Compound & Space group & Method & Result \\
\hline
TaMo2 & P-3m1 & DFT-r2SCAN & lightness in the CIE L*a*b* color space 80; a* value 1; CIELAB b* (+ yellow, − blue) -1; colour coordinate C* (CIELAB) 1 \\
ScSe3 & Cmcm & r²SCAN+rVV10 & ε′(633 nm) -4.9; Im(ε) at 633 nm 3.0 \\
SrMn2O4 & Pmmn & r²SCAN+U & Bader partial charge averaged over Sr sites 1.64 e; Bader partial charge averaged over Mn sites 1.77 e; Bader partial charge averaged over O sites -1.29 e \\
LaRh3BAs & Cmcm & DFT-r2SCAN & plasma frequency 2.39 eV; Fermi velocity v_F (rms) 3.11 ×10⁵ m/s; ρ·λ 28.6 ×10⁻¹⁶ Ω m²; lowest Drude plasma frequency 2.31 eV; Drude plasma energy (maximum over directions) 2.44 eV; ρ × λ (best axis) 25.0 ×10⁻¹⁶ Ω m² \\
SrAu2Zn9 & I41/amd & DFT-r2SCAN & average volume per atom 16.7 Å^3/atom \\
C14H14N2O3 & P-1 & r²SCAN with spin–orbit coupling & spin splitting of the valence band 0.00 meV; VB spin-splitting coefficient α 0.00 eV Å; spin splitting of the conduction band 0.00 meV; SOC-induced spin-splitting parameter α (conduction band) 0.00 eV Å \\
LaNiRhGaAs & P4/nmm & DFT-r2SCAN & ħω_p (intraband, unscreened) 4.22 eV; minimum unscreened plasma energy over polarizations 3.39 eV; lowest plasmon excitation energy 14.06 eV; quasi-static Q_LSPR (−ε_1/ε_2) at 633 nm 0.07; solar absorptance at zero transmittance 44 %; daylight transmission at 10 nm thickness 31 % \\
Cs2URe3O12 & R-3m & r²SCAN+U & total magnetic moment per atom 0.15 μ_B/atom \\